Computed values

## In5GaSb3As3 in Cm
DFT-r2SCAN results
mixing enthalpy with respect to Cm In5GaAs6 and Cm In5GaSb6: 17.40 meV atom⁻¹